(001) SnTiV surface (I4/mmm, tetragonal), 14.3 Å film | HSE12s | work function φ: 4.17 eV
MgPtPdGe (F-43m), (110) surface, 6.6 Å film | r2SCAN+rVV10 | work function φ: 4.49 eV
PtB (I4/mmm), (100) surface, 7.6 Å film | TM | work function φ: 5.07 eV
V4Fe5Ga (P4/mmm), (110) surface, 8.0 Å film | r²SCAN (remark: doubtful) | work function φ: 4.53 eV
(100) Ge₃NbSiTi surface (C2, monoclinic), 6.4 Å film | rev-vdW-DF2 | work function φ: 4.35 eV
(010) Ag₂FeLa₅ surface (Pbam, orthorhombic), 6.1 Å film | GGA-PBEsol | work function φ: 3.20 eV
(110) AgPdZn₂ surface (Fm3̄m, cubic), 8.7 Å film | GGA-PBEsol | work function φ: 4.78 eV
(110) Ag₂Gd surface (I4/mmm, tetragonal), 13.0 Å film | HSE | work function φ: 3.45 eV
(100) GeMoZr surface (Pnma, orthorhombic), 14.0 Å film | GGA-PBEsol | work function φ: 3.21 eV
(0001) Ag₄Al₂Mg surface (R3̄m, rhombohedral), 6.9 Å film | v2-sregTM (remark: doubtful) | work function φ: 3.72 eV
(010) C₆TaV₅ surface (C2/m, monoclinic), 4.4 Å film | GGA-PBEsol | work function φ: 4.49 eV
(110) CuHfMgZn surface (F4̄3m, cubic), 6.7 Å film | HISS | work function φ: 4.38 eV
(110) MgPt₂Y surface (Fm3̄m, cubic), 9.4 Å film | HSE | work function φ: 3.40 eV
(100) CuFe₂Pd₆ surface (Fmmm, orthorhombic), 3.9 Å film | GGA-PBEsol | work function φ: 4.96 eV
Au₅Cu, (100) slab, about 10 Å thick, with Li for the outermost Au | r²SCAN | work function φ: 2.79 eV
(112̄0) AgCu surface (R3̄m, rhombohedral), 5.5 Å film | vdW-DF-cx | work function φ: 4.12 eV